Calculated properties

r2SCAN meta-GGA run on Cl at the Σ3 (111)[1-10] symmetric tilt grain boundary in fcc Rh, one solute atom per 0.75 nm² (remark: this method missed its lab check) finished: segregation energy from a substitutional site in bulk Rh (negative if bound) (most stable site) = -0.12 eV